Simulation summary

1. Cu2AgSn6 (C2/m): r2SCAN meta-GGA mean distance from the Cu site to its 9 nearest neighbours 2.810 Å
2. SrCu₂Se₂ (C2/c): DFT (PBEsol) mean distance from the Cu site to its 9 nearest neighbours 3.004 Å